crystal  symmetry  system  theory  remark  net spin moment of the cell [μB]
In2GaPAs2  No. 44  neutral As vacancy (next to 2 Ga and 2 In), 30-atom supercell  HSE03  doubtful  1